First-principles data

PBE predicts that the rhombohedral NaCu4Sb2(11-20) surface (R-3m, no. 166) (4.3 Å thick) has an E_vac − EF of 4.18 eV. PBE predicts that the monoclinic FeTi2S4(001) surface (C2/m, no. 12) (10.0 Å thick) (remark: doubtful) has an E_vac − EF of 5.05 eV. PBEsol predicts that the rock-salt InN(110) surface (Fm-3m, no. 225) (11.5 Å thick) has an E_vac − EF of 4.53 eV. PBE predicts that the (010) surface of InSn (C2/m) (5.7 Å film) has an E_vac − EF of 4.06 eV. PBE gives the hexagonal Ag3Ge(11-20) surface (P-6m2, no. 187) (7.2 Å thick) an E_vac − EF of 4.02 eV. LDA predicts that the (100) surface of ZrVSi (P4/nmm) (9.2 Å film) has an E_vac − EF of 4.13 eV. PBEsol gives the delafossite PtCoO2(11-20) surface (5.6 Å thick) an E_vac − EF of 4.92 eV. r²SCAN predicts that the tetragonal MgTaN2(110) surface (P4/mmm, no. 123) (6.5 Å thick) (remark: doubtful) has an E_vac − EF of 2.43 eV. PBE+D3 predicts that the beta-KBiS2(10-10) surface (6.0 Å thick) has an E_vac − EF of 2.68 eV. vdW-DF-C09 gives the orthorhombic VSnO4(100) surface (Cmmm, no. 65) (9.7 Å thick) (remark: doubtful) an E_vac − EF of 6.73 eV. PBEsol gives the CrB-type ZrSi(110) surface (10.5 Å thick) an E_vac − EF of 2.79 eV. PBE predicts that a slab model of the (100) surface of CoNi3Si4 (thickness ≈ 8 Å, indices referred to the ordered cell, Al substituted for the outermost Si) has an E_vac − EF of 4.48 eV.